| crystal | system | theory | remark | activation energy from the adsorbed state [eV] | barrier height relative to the separated reactants [eV] | reverse activation barrier [eV] |
|---|---|---|---|---|---|---|
| α-cristobalite SiO2(101) at a single-silanol coverage of 4.9 groups/nm² | etch step (*CH2)2(*O)SiF + HF(g) → (*CH2)2SiF2 + *OH (HF breaking the Si-O back bond; CH2 in place of two of the site's O neighbours), 1.63 nm² supercell | HSE06-D3(BJ)//r2SCAN+rVV10 with a CCSD(T) cluster correction | r2SCAN+rVV10 missed its lab check on barriers | 1.97 | 1.36 | 1.40 |